Calculated properties

Task: estimate the DFT-HSE06 result for the point defect Vac(In) in indium monophosphide (charge 0, spin 1/2, about Cs symmetry, nucleus: P with 4 In at 2.55 to 2.59 Å, 2.59 Å from the atom with the most spin) (remark: a lower, rearranged state exists; the state is in doubt; the isotropic part lacks core polarization).
Answer: isotropic ³¹P hyperfine coupling constant 156 MHz and anisotropic part of the ³¹P hyperfine tensor, (A∥ − a_iso)/2 17.7 MHz